Calculations on the reaction O-H* + ZrBr4 → O-ZrBr3* + HBr (first ligand exchange) on OH-terminated α-cristobalite SiO2(101) with 4.9 OH nm⁻² as single silanols (computational cell spanning 1.63 nm^2) with transition-state theory on RPBE//r2SCAN+rVV10 (remark: r2SCAN+rVV10 missed its lab check on barriers) yield a log10 of the barrier-crossing rate in s⁻¹ per vacant site from the gas phase at 100 °C and 1 Torr of -12.7, a log10 of the barrier-crossing rate in s⁻¹ per vacant site from the gas phase at 200 °C and 1 Torr of -10.2, a log10 of the barrier-crossing rate in s⁻¹ per vacant site from the gas phase at 300 °C and 1 Torr of -8.5 and a log10 of the barrier-crossing rate in s⁻¹ per vacant site from the gas phase at 400 °C and 1 Torr of -7.3.